Computed values

compound  symmetry  case  method  remark  result
wurtzite beryllium oxide  -  B-Li pair (B_Be–Li_Be)  r2SCAN  some electrons of B_Be–Li_Be(-4) may be the host's own; B_Be–Li_Be(-4) may not be converged  (2−/4−) charge transition level above the VBM 8.22 eV
orthorhombic YOF (yttrium oxyfluoride)  Pnma  N on the O site (N_O)  r2SCAN with HSE06 band edges  -  (3+/2+) charge transition level above the VBM 1.39 eV; (3+/2+) charge transition level below the CBM 5.26 eV; (0/−) charge transition level above the VBM 2.38 eV; (0/−) charge transition level below the CBM 4.28 eV
triclinic C20H24N2O14Rb2 (010)  P-1  outermost layer H, subsurface 2 H  r2SCAN+rVV10  -  surface energy γ 0.20 J m-2
monoclinic Sb2Se3 (antimony selenide)  C2/m  Fe on the Sb site (Fe_Sb), Wyckoff site 4i, x = 0.3, y = 0, z = 0.86  r2SCAN+rVV10 with HSE06 band edges  -  FWHM at room temperature of the luminescence from hole capture by a centre of charge -1 0.22 eV